DFT results

Calculations on Cs₂MgCdAg₂S₄ [#21] with MGGAC yield a lowest photon energy hν with α ≥ 10 μm⁻¹ of 3.885 eV, a reflectance at 589 nm of 13.39 %, a RI at 589 nm of 2.154, an optical constant k at λ = 589 nm of 0.000, a RI at 193 nm of 1.882 and an optical constant k at λ = 193 nm of 1.217. With DFT (PBEsol), we obtain for Sn2MgO3 [Pmn21] (+2% biaxial strain in the (001) plane, other dimensions held) a lowest photon energy hν with α ≥ 10 μm⁻¹ of 1.586 eV, a reflectance at 589 nm of 28.00 %, a RI at 589 nm of 3.046, an optical constant k at λ = 589 nm of 0.744, a RI at 193 nm of 1.567 and an optical constant k at λ = 193 nm of 1.066. Calculations on As₂SSe₂ [#12] (at 1 gigapascals) with rev-vdW-DF2 (remark: doubtful) yield a lowest photon energy hν with α ≥ 10 μm⁻¹ of 1.085 eV. With GW (G0W0@r2SCAN), we obtain for perovskite caesium cadmium fluoride a lowest photon energy hν with α ≥ 10 μm⁻¹ of 8.220 eV, a reflectance at 589 nm of 4.071 %, a RI at 589 nm of 1.506, an optical constant k at λ = 589 nm of 0.000, a RI at 193 nm of 1.616 and an optical constant k at λ = 193 nm of 0.000. Calculations on Cu₂InAlSe₄ [#5] with DFT (PBEsol) yield a lowest photon energy hν with α ≥ 10 μm⁻¹ of 1.597 eV, a reflectance at 589 nm of 30.34 %, a RI at 589 nm of 2.949, an optical constant k at λ = 589 nm of 1.157, a RI at 193 nm of 2.046 and an optical constant k at λ = 193 nm of 2.343. With MGGAC, we obtain for Hf2TeSeH2Br2 [Pm] a lowest photon energy hν with α ≥ 10 μm⁻¹ of 2.560 eV, a reflectance at 589 nm of 25.38 %, a RI at 589 nm of 3.030, an optical constant k at λ = 589 nm of 0.001, a RI at 193 nm of 1.941 and an optical constant k at λ = 193 nm of 1.736. With DFT (PBEsol), we obtain for Mg₂ZrTiO₆ [#146] (under biaxial strain of +1% in the (112̄0) plane) a lowest photon energy hν with α ≥ 10 μm⁻¹ of 3.770 eV, a reflectance at 589 nm of 16.33 %, a RI at 589 nm of 2.357, an optical constant k at λ = 589 nm of 0.000, a RI at 193 nm of 2.149 and an optical constant k at λ = 193 nm of 1.171. Calculations on CsInSe [#129] with HSE06 hybrid DFT yield a lowest photon energy hν with α ≥ 10 μm⁻¹ of 2.559 eV, a reflectance at 589 nm of 23.37 %, a RI at 589 nm of 2.809, an optical constant k at λ = 589 nm of 0.391, a RI at 193 nm of 1.062 and an optical constant k at λ = 193 nm of 1.175. With DD-RSH-CAM, we obtain for MgHfPb2O6 [F-43m] a lowest photon energy hν with α ≥ 10 μm⁻¹ of 4.891 eV, a reflectance at 589 nm of 13.36 %, a RI at 589 nm of 2.152, an optical constant k at λ = 589 nm of 0.000, a RI at 193 nm of 2.622 and an optical constant k at λ = 193 nm of 0.854. Measurements on unstrained KNbO3 (Amm2) find a refractive index of 2.3. Calculations on cubic potassium metaniobate (ε_[001] = +1%, uniaxial) with DD-PBE0 yield a lowest photon energy hν with α ≥ 10 μm⁻¹ of 3.547 eV, a reflectance at 589 nm of 16.92 %, a RI at 589 nm of 2.397, an optical constant k at λ = 589 nm of 0.000, a RI at 193 nm of 1.531 and an optical constant k at λ = 193 nm of 2.019. Calculations on Li₃AgLu₄Se₈ [#164] with r2SCANh yield a lowest photon energy hν with α ≥ 10 μm⁻¹ of 3.251 eV, a reflectance at 589 nm of 21.95 %, a RI at 589 nm of 2.763, an optical constant k at λ = 589 nm of 0.001, a RI at 193 nm of 2.682 and an optical constant k at λ = 193 nm of 1.584. With TPSS, we obtain for CsKCa₂As₂ [#99] a lowest photon energy hν with α ≥ 10 μm⁻¹ of 2.264 eV, a reflectance at 589 nm of 28.39 %, a RI at 589 nm of 3.253, an optical constant k at λ = 589 nm of 0.285, a RI at 193 nm of 1.137 and an optical constant k at λ = 193 nm of 1.179.